Simulation summary

Crystal	System	Method	Remark	Result
a-SiO2 terminated by OH at an areal density of 4.1 nm⁻²	band of the O-H stretch of weakly hydrogen-bonded OH bonded to Si (one mode per cell) at the reacting site after the step O-H* + SiMe3Cl → O-SiMe2Cl* + CH4, computational cell 1.5 nm² in area	r2SCAN+rVV10	not checked against measurements; one small patch, and a learned potential made the glass; the product may have lower forms	integrated IR absorption intensity per cell, polarised along the surface normal 12 km/mol
H/Si(001)-(2×1) (fully covered apart from the reacting sites)	band of the Ge-B stretch of BH2 bonded to Ge and Si (mixed with the Si-B stretch of BH2 bonded to Ge and Si; motion of the slab's own bonds; one mode per cell) at the reacting site after the step B2H6(g) → BH3* + BH3(g) (at the two atoms of one dimer (bare Si and bare Ge)), computational cell 2.4 nm² in area	r2SCAN+rVV10	not checked against measurements; this method's intensities are noisy on Si and Ge, and weak ones by twofold or more; the product may have lower forms	integrated IR absorption intensity per cell, polarised along the surface normal 0.3 km/mol
β-Si3N4(0001) functionalized with NH2 at 6.0/nm² and NH at 6.0/nm²	band of the antisymmetric N-H stretch of hydrogen-bonded NH2 bonded to N (mixed with the N-H stretch of NH bonded to Mo and N; one mode per cell) at the reacting site after the step N-MoF5* + N2H4 → N-MoF4(NHNH2)* + HF (earlier: MoF6 binds at N-H and loses F as HF; one surface proton had also moved), computational cell 1.5 nm² in area	PBEsol	not checked against measurements; the product may have lower forms	integrated IR absorption intensity per cell, polarised along the surface normal 0.5 km/mol
(10-10) face of AlN whose topmost Al atoms each carry one NH2 and whose topmost N atoms each carry one H	band of the torsion of NH2 bonded to Al (mixed with the rock of NH2 bonded to Al; wag of NH2 bonded to Al; one mode per cell), computational cell 0.9 nm² in area	PBEsol	not checked against measurements; rough, from few k-points	absolute IR intensity A per cell (E ∥ surface, both directions summed) 96 km/mol
hydroxylated monoclinic HfO2(-111) with terminal and bridging OH densities of 2.3 and 2.3 nm⁻² respectively	band of the O-H stretch of hydrogen-bonded OH bonded to two Hf (one mode per cell) at the reacting site after the step OH* + EtSH → SEt* + H2O, computational cell 1.3 nm² in area	rev-vdW-DF2	not checked against measurements; the product may have lower forms	integrated IR absorption intensity per cell, polarised along the surface normal 21 km/mol